Simulation summary

HgCd2S2Se [Cmc21, No. 36], Ga substitutional on Hg (Ga_Hg), 1 out of 6 by r²SCAN -> lattice parameter a 12.65 Å, lattice parameter b 7.311 Å, lattice constant c 6.911 Å, avg. dopant–NN distance (4 neighbors) 2.398 Å, lattice volume change on a per-atom basis -0.306 %
lanthanum copper oxide LaCuO2 [P63/mmc, No. 194], Co substitutional on Cu (Co_Cu), 1 out of 8 by r²SCAN -> lattice parameter a 3.851 Å, lattice constant c 11.25 Å, avg. dopant–NN distance (2 neighbors) 1.760 Å, lattice volume change on a per-atom basis -0.021 %
intermetallic CuFe4Pd2Ni [P4/mmm, No. 123] by GGA-PBEsol -> lattice parameter a 2.590 Å, lattice constant c 14.48 Å, crystal density 9.547 g/cc, nearest-neighbor distance averaged over all atoms 2.528 Å, average nearest-neighbor distance around Cu (CN = 12) 2.551 Å
tungsten ruthenium boride WRuB4 [P-6m2, No. 187], Mo substitutional on W (Mo_W), 1 out of 4 by r²SCAN -> lattice parameter a 2.916 Å, lattice constant c 7.494 Å, avg. dopant–NN distance (8 neighbors) 2.287 Å, lattice volume change on a per-atom basis -0.063 %